monoclinic hafnium oxide [P2_1/c], substitutional Si impurity at the Hf site (SiHf), N↑ − N↓ equivalent to 1 μB at q = +1 and 0 μB at q = 0
functional: HISS
remark: this method missed its lab check
ε(0/+) − Ev: 1.11 eV
Ec − ε(0/+): 5.47 eV

O2 adsorbed on W(110)
functional: optB88-vdW//rev-vdW-DF2
remark: the same calculation in rev-vdW-DF2 missed its lab check on binding energies; some starts fell apart, so it may be short-lived
harmonic Gibbs free energy of adsorption at 10 Pa and 200 °C: -0.50 eV
harmonic Gibbs free energy of adsorption at 10 Pa and 300 °C: -0.27 eV
harmonic Gibbs free energy of adsorption at 10 Pa and 400 °C: -0.05 eV

gaseous TiHF, name: fluorohydridotitanium
functional: binary-encounter-Bethe (BEB) theory on Hartree-Fock orbitals with an ωB97M-V threshold
remark: not checked against measurements; Hartree-Fock's electronic state may differ from DFT's
maximum total electron ionization cross section σ_max: 5.14 Å²
electron energy at the peak of the ionisation cross section: 86 eV

dissociative electron ionisation of an isolated ReOF5 molecule giving neutral ReF5, O⁺ and 2 outgoing electrons
functional: B2GP-PLYP-D3(BJ)//ωB97X-D3(BJ)
remark: not checked against measurements
thermodynamic threshold energy at 0 K: 18.99 eV

single Cu adatom at a close-packed step of fcc Co(100)
functional: r2SCAN+rVV10
remark: this method missed its lab check on barriers
upper-terrace surface diffusion activation energy, hop mechanism: 0.463 eV
diffusion barrier for hopping along the lower step edge: 0.334 eV
downhill hopping barrier across the step, from the upper edge: 0.640 eV
additional step-edge barrier for hopping down, taken as descent saddle energy minus terrace saddle energy: 0.234 eV
step-descent barrier by exchange, from the upper step edge: 0.708 eV
step-edge (Ehrlich–Schwoebel) barrier for interlayer exchange, descent saddle minus terrace saddle: 0.302 eV

amorphous carbon-doped silicon oxide (SiCOH) with a methyl/Si molar ratio of one third (represented by Si30C10O55H30), one CH4 molecule, site of lowest insertion energy in one supercell, nearest atom of the unperturbed glass 3.06 Å from its center, tightest contact H–H 2.83 Å
functional: rev-vdW-DF2 on r2SCAN+rVV10 geometries
remark: not checked against measurements; the glass is a bond-switching model
solution energy (relative to the free gas, negative if bound): -0.31 eV

H_i in a-In-Ga-Zn-O (In:Ga:Zn = 2:2:1), average of all samples
functional: DD-PBE0
remark: a learned potential made the glass; not checked against measurements
level depth EC − ε(+1/-1) with each charge at its own most stable site (charge -1 limited to the hydride form): -0.42 eV

Ni at the Σ3 (111)[1-10] symmetric tilt grain boundary in bcc Mo, 1.45 solutes per nm² of boundary
functional: GGA-PBEsol
remark: the same calculation in r2SCAN missed its lab check
energy change on moving the solute from its most stable bulk Mo site to the most stable segregation site (negative if bound): -1.49 eV

wurtzite GaN [P63mc], Zn on Ga's site, charge 0, spin 1/2, about Cs symmetry, nucleus: Zn with 4 N at 1.98 to 2.15 Å, part of the defect, 2.15 Å from the atom with the most spin
functional: PBEsol on HSE06 geometries
remark: the isotropic part lacks core polarization
⁶⁷Zn isotropic hyperfine interaction A_iso: -13.7 MHz
axial component (A∥ − A_iso)/2 of the ⁶⁷Zn hyperfine tensor: 4.63 MHz

amorphous phase of In-Ga-Zn-O with 1:3:2 cation stoichiometry, O atom (bonded to 1 In, 1 Ga and 2 Zn; 2.65 Å from the defect) at interstitial H (charge -1; as H on metal; nearest metals Ga at 1.6 Å, Zn at 2.0 Å, Ga at 2.6 Å, Ga at 2.9 Å and Ga at 3.0 Å)
functional: r²SCAN
remark: such values missed their lab check; a learned potential made the glass; usually not the lowest form at this charge
electric quadrupole coupling constant C_Q of the O-17 nucleus: -3.18 MHz
asymmetry parameter η of the electric field gradient tensor: 0.21

hydrogenated amorphous silicon nitride (a-SiN:H, 20 at.% H, Si44N62H26 supercell), reaction Si-N + HF → Si-F + H-N of one molecule with one Si-N bond, in the product state for one representative 1.76 Å Si–N bond, attacked Si initially coordinated by 4 N, leaving N by 3 Si at 120° and 122° to that bond
functional: r2SCAN+rVV10
remark: the glass is a bond-switching model; other bonds change too; the attacked bond doesn't fully break
d(Si–N) between the attacked and leaving atoms: 1.89 angstrom
distance from the molecule-derived F to the attacked Si site: 2.25 angstrom
d(F_molecule–H_transferred): 1.98 angstrom
N···H distance (leaving atom to transferred atom): 1.04 angstrom

SiO2/Si(110) stack (structure 2), Si atom (bonded to 1 O at 1.64 Å and 3 Si at 2.31 to 2.33 Å; 2.0 Å into the Si from the interface) in a stack
functional: HSE
remark: one small model of the interface
IAO atomic charge of silicon in the electronic ground state: 0.49 e

free pair of neutral sodium and yttrium atoms, most stable electronic state found within the spin-unrestricted approach
functional: scalar-relativistic PBE0
remark: unlike r2SCAN's
net number of unpaired electrons at 1 Å: 2
net number of unpaired electrons at 1.1 Å: 2
net number of unpaired electrons at 1.2 Å: 2
net number of unpaired electrons at 1.3 Å: 2
net number of unpaired electrons at 3 Å: 2

CoCp2 adsorbed on bare NiSi(010), in the setting Pnma, whose b is the shortest axis, adsorbed as the whole molecule, 0.89 per square nanometre
functional: r2SCAN+rVV10
remark: not checked against measurements; partly dissociated, with a bond stretched by over 18%; the thin slab distorts; the surface is metastable, as it has a lower form
E_ads (negative for stable adsorption): -1.74 eV

an isolated pair of neutral Ti and As atoms, lowest electronic state found, head-on collision, by centre-of-mass energy
functional: scalar-relativistic Hartree-Fock
remark: not checked against measurements
distance of closest approach at 3 eV: 1.908 angstrom
distance of closest approach at 10 eV: 1.603 angstrom
distance of closest approach at 30 eV: 1.322 angstrom
distance of closest approach at 100 eV: 1.031 angstrom
distance of closest approach at 300 eV: 0.776 angstrom
distance of closest approach at 1000 eV: 0.536 angstrom

amorphous phase of In-Ga-Zn-O with 3:1:2 cation stoichiometry, O atom (bonded to 1 In, 1 Ga and 2 Zn at 1.97 to 2.17 Å), pristine, quenched model 2
functional: HSE06 on r2SCAN geometries
remark: such values missed their lab check; a learned potential made the glass
electric quadrupole coupling constant C_Q of the O-17 nucleus: -3.20 MHz

gas-phase ion-pair formation e⁻ + ZrMe2 → ZrMe⁺ + CH3⁻ + e⁻
functional: CCSD(T)//ωB97X-D3(BJ)
remark: not checked against measurements; a ground state's spin is unsure
thermodynamic threshold energy at 0 K: 9.07 eV

reaction CH2BrI(g) + e⁻ → CH2I⁺(g) + Br⁻(g) + e⁻
functional: r2SCAN-D4//ωB97X-D3(BJ)
remark: not checked against measurements
thermodynamic threshold energy at 0 K: 7.81 eV

interstitial H in amorphous Ga2O3, 180-atom sample no. 7
functional: HISS + transition-state theory with r2SCAN prefactors
remark: a learned potential made the glass; the activation energy is too high, to judge by measurements
log10 diffusion coefficient (cm²/s) of the defect with charge +1 at T = 100 °C: -20.2
log10 diffusion coefficient (cm²/s) of the defect with charge +1 at T = 200 °C: -16.2
log10 diffusion coefficient (cm²/s) of the defect with charge +1 at T = 300 °C: -13.6
log10 diffusion coefficient (cm²/s) of the defect with charge +1 at T = 400 °C: -11.8

vacancy-compensated La-doped Pca2₁ ZrO2, La on 6.25% of cation sites and vacancies on 1.56% of O sites, (001) film, εxx = εyy = -1%, single SQS cell (Zr30La2O63)
functional: GGA-PBEsol
remark: not checked against measurements
mean static dielectric constant at fixed strain: 26.7
out-of-plane static dielectric constant at fixed strain: 29.6
mean optical dielectric constant: 5.47
low-frequency dielectric constant along [100], the long axis, at constant strain: 22.7
κ along b (static, fixed strain): 27.8
static dielectric constant along the polar c axis at fixed strain: 29.6

hexagonal boron nitride, Cl in an interstitial position (Cl_i), chemical potentials referenced to the elemental phases
functional: rev-vdW-DF2 with HSE06 band edges
remark: a lower state may be missing; not converged with the cell's size; not checked against measurements
formation energy with the Fermi level at midgap: 2.08 eV
lowest-formation-energy charge state at midgap: -1 e

B substituting for Si at the coincidence interface of Si-terminated CoSi2(111) with Ta-terminated WC-type TaN(0001), substituting on the most open Si site, one solute atom per 0.86 nm², matched at 7:12 surface cells, rotated by 10.9°, TaN strained by -2.2% and -2.2%
functional: r²SCAN
remark: not checked against measurements; an idealized interface, with no sites tried inside the TaN
solute binding energy relative to a substitutional site in bulk CoSi2, negative if bound: -0.94 eV

non-crystalline InGaZnO4 formed by cooling at 3 kelvin per picosecond, In atom (neighbours O at 2.04, 2.16, 2.19, 2.23, 2.24 and 2.63 Å; nearest metal In at 3.22 Å; 2.28 Å from the defect) at interstitial H (charge +1; as a hydroxyl; nearest metals In at 2.3 Å, Zn at 2.4 Å, Zn at 2.4 Å, Ga at 2.7 Å and In at 2.8 Å)
functional: r²SCAN
remark: such values missed their lab check, which had only other elements; a learned potential made the glass; includes a lasting rearrangement of the glass
¹¹⁵In nuclear quadrupole coupling constant (C_Q): 253 MHz
asymmetry parameter η of the electric field gradient tensor: 0.70

the second intermediate in the aqueous cleavage of the Si-Ge bond of SiH(SiH3)2-GeH3 (a cluster model of SiGe) by water, 3 further explicit waters, in pure water, direct path with no adduct; at this point: with the bond broken and a new group on the center
functional: B3LYP-D4/C-PCM
interatomic distance r(Si-Ge) for the bond to the departing group: 4.193 angstrom
new-bond length d(Si–O): 1.682 angstrom
entering group–reaction centre–leaving group bond angle: 45 °

acetylacetone (enol) adsorbed on fluorinated anatase TiO2(101), with 5.2 terminal F and 5.2 bridging F per nm², coverage 0.86 per nm², intact
functional: RPBE-D3//r2SCAN+rVV10
remark: not checked against measurements; a bond of the surface opens
E_ads (negative for stable adsorption): -0.45 eV

gaseous FeCp(OH), name: (cyclopentadienyl)(hydroxo)iron
functional: ωB97M-V without VV10//ωB97X-D3(BJ)
μ: 1.65 D

gaseous ZnMe(NHtBu)⁻, doublet, anion of: (tert-butylamido)(methyl)zinc
functional: ωB97X-D3(BJ)
remark: the ion is at best metastable
E_ZPE: 4.667 eV

wurtzite GaN doped with 16.7% Gd on the cation sites, (0001) film, εxx = εyy = +1%, single SQS cell (Ga40Gd8N48)
functional: r2SCAN+rVV10
average Z*_Born(Ga) for directions perpendicular to c: 2.70 e
Z*33(Ga), mean, with axis 3 along c: 2.78 e
average Z*_Born(Gd) for directions perpendicular to c: 3.19 e
Z*33(Gd), mean, with axis 3 along c: 3.55 e
average Z*_Born(N) for directions perpendicular to c: -2.78 e
Z*33(N), mean, with axis 3 along c: -2.91 e

the second transition state in the aqueous oxidation of the Si-Ge bond of SiH2(OH)-GeH3 (a cluster model of SiGe) by H2O2, 3 further explicit waters, etchant at 1 mol/L, multistep oxidation; at this point: 2 H transfers
functional: ωB97M-V/SMD//B3LYP-D4
Wiberg index of the scissile Si–Ge bond to the leaving group: 0.87
intrinsic atomic orbital partial charge on the central silicon atom: 0.92 e
partial charge on the leaving germanium from intrinsic atomic orbital analysis: 0.11 e

fluorinated bixbyite In2O3(111) with 3.4 F/nm², ligand transfer F* + AlCl(CH3)2 → CH3* + AlFCl(CH3), which hands CH3 to a top In atom (originally bonded to 3 O and 3 F), 1.78 nm^2 surface supercell
functional: r2SCAN+rVV10
difference in zero-point energy between the transition state and the adsorbed state (TS minus adsorbed): 0.01 eV
ZPE correction to the transition-state energy (vs. separated reactants): 0.06 eV
ZPE correction to E_ads before reaction: 0.05 eV
ZPE(separated products) − ZPE(separated reactants): 0.00 eV

NbF5 (niobium pentafluoride) [C2/m]
functional: RPBE//rev-vdW-DF2
remark: not checked against measurements; has imaginary modes
enthalpy of formation: -3.0 eV atom⁻¹
expt.: formation enthalpy -1813.8 kJ/mol (298 K)

a parallel bilayer of H-MoTe2 in AbA BcB stacking, at +1% biaxial strain, sites lettered from the bottom, anions in capitals
functional: rev-vdW-DF2
remark: not checked against measurements
valence band maximum with respect to the top-surface vacuum level: -5.016 eV
vacuum-aligned CBM (top-side vacuum reference): -4.132 eV